Calculations on MgPtZn$_2$ (space group I4/mmm) with DFT-r2SCAN yield a phonon energy at 50% accumulation of the 77 K electrical resistivity of 9.4 meV.